Computed values

formula & system & method & remark & infrared intensity I⊥ (per cell, field perpendicular to the surface plane) [km/mol] \\
\hline
Q³ α-cristobalite SiO2(101) surface (4.9 SiOH nm⁻²) & band of the bend of OH bonded to Si (mixed with the Si-O stretch of OH bonded to Si; motion of the slab's own bonds; the lower in wavenumber of 2 such; one mode per cell) at the reacting site before the step Hf-O-H* + SiMe3(NMe2) → Hf-O-SiMe3* + HNMe2 (earlier: HfCl4 binds at O-H and loses Cl as HCl, then H2O replaces the grafted group's Cl with OH, releasing HCl (three times)), 1.6 nm² cell & r2SCAN+rVV10 & not checked against measurements & 1.3 \\